| Crystal | Symmetry | System | Theory | Remark | κ_lat(200 K) [W m-1 K-1] | κ_lat(400 K) [W m-1 K-1] | κ_lat(600 K) [W m-1 K-1] |
|---|---|---|---|---|---|---|---|
| germanium | - | substitutional tin impurity, charge state 0, 1×10²⁰ defects per cm³ | r2SCAN + T-matrix and Boltzmann transport | this method missed its lab check | 72.7 | 36.9 | 24.6 |
| 4H-SiC | P63mc | Ta on Si's site, 4H polytype, quasi-cubic (k) Si site, charge +1, no free-carrier scattering, 1e20 defects/cm³, averaged over directions | r2SCAN + T-matrix and Boltzmann transport | this method missed its lab check on dopants that give free carriers; the defect's scattering is probably a little low | 181 | 107 | 78.3 |